Task: estimate the HSE06-D3(BJ)//r²SCAN+rVV10 result for the etch step (*Si)SiF3 + HF(g) + HF(g) → *SiH + HF(g) + SiF4(g) (HF breaking the last Si-Si back bond, with a second HF as the proton's relay; once the site has reacted with 2 HF) on Si(100)(2×1)-H, one H atop each dimer atom (periodic surface cell, 1.18 nm² in area) (remark: r2SCAN+rVV10 missed its lab check on barriers).
Answer: activation energy E_a, referenced to the adsorbed state 1.82 eV, saddle-point energy relative to the separated reactants 1.20 eV and reverse barrier from an intermediate 2.97 eV

Task: estimate the HSE06-D3(BJ)//r²SCAN+rVV10 result for the reaction O-H* + YCp3 → O-Y(C5H5)2* + CpH (first ligand exchange) on hydroxylated α-cristobalite SiO2(101) with 4.9 single silanols per nm² (slab model with a 1.63 nm² lateral cell) (remark: r2SCAN+rVV10 missed its lab check on barriers).
Answer: E_a (relative to the adsorbed state) 0.72 eV, ΔE_TS with reactants at infinite separation as reference -0.77 eV, activation energy of the reverse reaction starting from the adsorbed products 0.74 eV and energetic span δE, max(E_j − E_i) with state j after state i, desorption included 0.72 eV